{"formula": "MnWSe4", "sg": "C2/m, no. 12", "xc": "MACE-MPA-0 (machine-learned potential)", "remark": "doubtful: it includes the strain energy of another functional's geometry", "formation energy [eV per atom]": -0.4}
{"formula": "CuRu4", "sg": "Immm, no. 71", "case": "(001) biaxial strain, ε∥ = +2.4%, ε⊥ = 0", "xc": "r²SCAN", "D(E) averaged from about 0.2 eV below to about 0.2 eV above EF [states/eV per atom]": 1.084, "elastic strain energy [meV per atom]": 30.89, "average in-plane normal stress (+ tensile, − compressive) [GPa]": 14.66}
{"formula": "RuPt3", "sg": "Pm-3m", "xc": "r²SCAN", "density ρ [g cm⁻³]": 19.16, "average distance from each atom to its closest neighbor [Å]": 2.760, "unit-cell edge length a [Å]": 3.904, "Pt-site bond length averaged over the 12 nearest neighbours [Å]": 2.760}
{"formula": "NaBaAgHfS4", "sg": "I-4", "xc": "GGA-PBEsol", "atomic volume [A^3/atom]": 25}
{"formula": "Pt3PdSe8", "sg": "R-3, no. 148", "case": "biaxial ε∥ = +1.6%, (0001) plane", "xc": "HSE", "atomic volume [A^3/atom]": 20}
{"formula": "ScTiRu", "sg": "Pmmm", "xc": "DFT-LDA", "remark": "doubtful: it includes the strain energy of another functional's geometry", "formation energy [eV per atom]": -0.4}
{"formula": "Ga5InBN7", "sg": "R3m, no. 160", "xc": "PET-OMAD-S (machine-learned potential)", "elastic stiffness coefficient c11 [GPa]": 192.6, "elastic stiffness coefficient c12 [GPa]": 229.9, "elastic stiffness coefficient c13 [GPa]": 94.12, "elastic stiffness coefficient c33 [GPa]": 421.9, "elastic stiffness coefficient c44 [GPa]": 76.29}
{"formula": "SnPb4S3Se2", "sg": "I4/mmm", "xc": "PET-OMat-S (machine-learned potential)", "atomic volume [A^3/atom]": 28}
{"formula": "C6H8N10O10", "sg": "P-1", "case": "at 3 GPa", "xc": "rMS-RPBEl", "calculated VBM–CBM gap [eV]": 2.5}
{"formula": "IrMn7", "sg": "Fm-3m", "case": "+1% uniaxial strain along [001], other dimensions held", "xc": "r²SCAN", "D(E) averaged from about 0.2 eV below to about 0.2 eV above EF [states/eV per atom]": 0.737, "spin polarization near EF [%]": -43.81, "largest single-site spin moment (m_max) [μ_B]": 3.827}
{"formula": "Sc2CoNiZn2", "sg": "Pmna", "xc": "r²SCAN", "formation energy [eV per atom]": -0.3}
{"formula": "Si2H2Cl4", "sg": "P21/c, no. 14", "case": "at 2 gigapascals", "xc": "r²SCAN+rVV10", "calculated VBM–CBM gap [eV]": 4.8}